Simulation summary

Sr2HfPt4Ga3 (P-4m2) was studied in DFT (PBEsol), where its ρ_calc equals 11.26 g/cm3, its nearest-neighbor distance averaged over all atoms equals 2.703 angstrom, its length of lattice vector a equals 4.200 angstrom, its c-axis length equals 11.23 angstrom and its ⟨d⟩ from the Hf site to its 8 NNs equals 2.809 angstrom.

Pb2SnMg2Se5 (I4mm) was studied in DFT (r2SCAN), where its direction-averaged hole mass m_h (harmonic mean) equals 0.228 m_0.

RuTiTaO6 (P4_2nm) ((001) in-plane biaxial strain of -0.5%) was studied in DFT (r2SCAN), where its ε_zz (z normal to the (001) plane) equals 0.545 %.

Co4Mn3Fe (Im-3m) was studied in MEAM (force field), where its cell volume per atom equals 11.5 Å^3/atom.